Crystal, Case, Theory, Remark, Thermodynamic charge-state transition energy (+1/0) from the valence band top of Al0.25Ga0.75As [eV], Distance below the Al0.25Ga0.75As CBM of the Fermi level at which charge states +1 and 0 have equal formation energy [eV]
As vacancy near the interface of Al0.25Ga0.75As strained in-plane to the GaAs(001) lattice, "at a depth of 2.1 Å in the Al0.25Ga0.75As from interface 1, with 1 Al + 3 Ga as nearest neighbors", DFT-HSE06, one site in one model; a metastable level; this method missed its lab check, 0.81, 0.76